Within DFT-PBEsol, SnGe₂S₃ (I4/mmm, no. 139) is found to have a mass density of 4.808 g/cm³, a ⟨dNN⟩ of 2.616 Å, an a of 3.884 Å, a c of 16.49 Å and an avg. NN distance at the S site (6 neighbors) of 2.747 Å.
Ga₆NP₂As₃ (P3m1, no. 156) was studied in DFT-r2SCAN, where its mass density equals 4.984 g/cm³, its ⟨dNN⟩ equals 2.294 Å, its a equals 3.830 Å, its c equals 18.86 Å and its average distance from the Ga site to the atoms in its nearest-neighbour shell equals 2.345 Å.